DFT results

Cs2AcScTe4 in P2/m | r2SCAN+rVV10 | mean Bader basin volume V_Bader of Cs 41.0 Å³ | mean Bader basin volume V_Bader of Sc 12.8 Å³ | mean Bader basin volume V_Bader of Ac 27.2 Å³ | mean Bader basin volume V_Bader of Te 50.8 Å³
AuNi8Sc3 in R3m | r2SCAN | net magnetic moment μ 0.1 Bohr magnetons per atom
ScZr2AlC in P4/mmm | r2SCAN | Sc-site Vzz -10.0 ×10²¹ V/m² | EFG asymmetry parameter η at the Sc site 0.00 | magnitude of e²qQ/h at the Sc site 53.4 MHz | frequency of the uppermost Sc NQR line 11.4 MHz | Zr-site Vzz -25.0 ×10²¹ V/m² | EFG asymmetry parameter η at the Zr site 0.20
BiZr2 in C2/m | r2SCAN | N(EF) with SOC 0.45 per eV per atom
Zn3CuMg2 in P63/mmc | r2SCAN | magnitude of e²qQ/h at the Cu site 11.5 MHz | frequency of the uppermost Cu NQR line 5.77 MHz | Zn-site Vzz 2.41 ×10²¹ V/m² | EFG asymmetry parameter η at the Zn site 0.54 | magnitude of e²qQ/h at the Zn site 7.12 MHz | frequency of the uppermost Zn NQR line 2.03 MHz
Tl2Te3 in Cc | r2SCAN+rVV10 | mean Bader charge on thallium atoms 0.46 e | mean Bader charge on tellurium atoms -0.30 e
V2Li2F7 in P-1 | r2SCAN+U | net magnetic moment μ 0.0 Bohr magnetons per atom
Sn6InIr4 in I-42m | r2SCAN | modulus of rigidity (G) 52.4 GPa | Young's modulus (Y) 138 GPa | negative ratio of transverse to axial strain 0.32 | density 11.3 g/cc | bulk modulus −V(∂P/∂V) 125 GPa | A^U 0.68
Ni2NaH3S2O10 in C2/m | r2SCAN+U | magnitude of e²qQ/h at the Ni site 31.1 MHz | frequency of the uppermost Ni NQR line 16.1 MHz | S-site Vzz -2.42 ×10²¹ V/m² | EFG asymmetry parameter η at the S site 0.94 | magnitude of e²qQ/h at the S site 4.06 MHz | frequency of the uppermost S NQR line 2.31 MHz
K2RbGeF8 in P2/m | r2SCAN | mean Bader basin volume V_Bader of Rb 26.7 Å³ | mean Bader basin volume V_Bader of K 18.1 Å³ | mean Bader basin volume V_Bader of Ge 5.4 Å³ | mean Bader basin volume V_Bader of F 15.1 Å³
Cu2Pt7 in P-31m | r2SCAN | unscreened free-carrier plasma energy ħω_p 6.08 eV | smallest principal Drude plasma energy ħω_p 5.56 eV | localised surface plasmon Q factor (−ε1/ε2) for 633 nm light 0.92 | αs (opaque sample) 23 % | luminous transmittance T_lum for a 10 nm thin film 21 % | spectral width of the hyperbolic regime 0.00 eV
PdZnSr2O5 in Cmc21 | r2SCAN | C44 52.9 GPa | C55 43.0 GPa | C66 48.0 GPa
Al4La in I4/mmm | r2SCAN | interband contribution to ε2 at 3 eV 20 | interband contribution to ε2 at 5 eV 7.0
ZnGdCsO3 in Cmcm, 155Gd Mössbauer resonance | r2SCAN | Gd isomer shift relative to the SmPd3 source 0.50 mm/s | quadrupole coupling eQV_zz at the Gd site 8.81 mm/s | Gd-site Vzz 20.0 ×10²¹ V/m² | EFG asymmetry parameter η at the Gd site 0.50
(NH4)2SrFe(CN)6 in P21/c, 57Fe Mössbauer resonance | r2SCAN+rVV10 | chemical isomer shift of Fe relative to metallic α-iron -0.22 mm/s | electric quadrupole splitting at the iron nucleus 0.06 mm/s | Fe-site Vzz 0.32 ×10²¹ V/m² | EFG asymmetry parameter η at the Fe site 0.95
Sr4Bi2S in Cmce | r2SCAN+rVV10 shifted to the HSE06 gap | refractive index for 589 nm light polarised parallel to the a-axis 3.84 | nb(589 nm) 3.35 | index of refraction for c-polarized light (589 nm) 3.62
Na2In2(HPO4)4·H2O in P-1 | r2SCAN | average volume per atom 11 Å³ per atom
Nb2FeS4 in P-3m1 | r2SCAN+rVV10 | number of 3d electrons per iron atom in filled states 6.6 | barycentre of the filled part of the Fe 3d band referenced to the Fermi energy -3.02 eV | number of 4d electrons per niobium atom in filled states 4.2 | barycentre of the filled part of the Nb 4d band referenced to the Fermi energy -3.18 eV | number of 3p electrons per sulfur atom in filled states 4.5 | barycentre of the filled part of the S 3p band referenced to the Fermi energy -4.23 eV
SnGa6La2 in P-3m1, 119Sn Mössbauer resonance | r2SCAN | Sn Mössbauer isomer shift with respect to CaSnO3 or SnO2 1.90 mm/s | electric quadrupole splitting at the tin nucleus 0.06 mm/s | Sn-site Vzz -0.73 ×10²¹ V/m² | EFG asymmetry parameter η at the Sn site 0.00
AgFrF6 in R-3m | r2SCAN | number of 4d electrons per silver atom in filled states 8.3 | DOS-weighted average of E − E_VBM over occupied Ag 4d states -5.10 eV | number of 2p electrons per fluorine atom in filled states 5.5 | DOS-weighted average of E − E_VBM over occupied F 2p states -1.19 eV
Rb3Pr3P4S16 in P-1 | r2SCAN+rVV10 | C44 11.7 GPa | C55 14.1 GPa | C66 9.3 GPa | C14 3.7 GPa | C15 -0.2 GPa | C16 0.0 GPa
RhNi4La2Si3 in P-4m2 | r2SCAN | worst-axis resistivity scaling figure of merit ρ0 × λ 34.5 ×10⁻¹⁶ Ω m²
Cs2LiBaBr5 in Cmc21 | r2SCAN+rVV10 | electron effective mass m* 0.88 m_0
CuMg14Ca in Amm2 | r2SCAN | average volume per atom 23 Å³ per atom
RaCo2(PO4)2·H2O in C2 | r2SCAN+U | ΔHf -2.2 eV per atom
ScTaGe in P4/nmm | r2SCAN | mean interband ε″ (800–2500 nm) 22
Pd4Ni3Fe2 in C2/m | r2SCAN | Fe-site Vzz 1.44 ×10²¹ V/m² | EFG asymmetry parameter η at the Fe site 0.53
CaAs2 in Cmcm | r2SCAN | 400–700 nm absorption cross section per volume of a sphere in water in the small-particle limit 26 μm²/μm³ | 700–1350 nm absorption cross section per volume of a sphere in water in the small-particle limit 3.7 μm²/μm³
ZnZr2As in Amm2 | r2SCAN | C11 196 GPa | C12 111 GPa | C13 80.1 GPa | C22 178 GPa | C23 83.2 GPa | C33 244 GPa
NiHfSb in P-6m2 | r2SCAN | lightness (L*) 74 | redness (a*) -3 | b* value 0.00 | metric chroma C*ab 3
Ag8Ga2Sn in Imm2 | r2SCAN | ΔHf 0.0 eV per atom
Mg3HgS4 in Pmn21 | r2SCAN | bulk modulus B0 59 GPa